{"formula": "SmS₂", "sg": "C2/m", "xc": "r2SCAN meta-GGA", "remark": "4f moments left out", "net spin moment [μ_B/atom]": 0.00}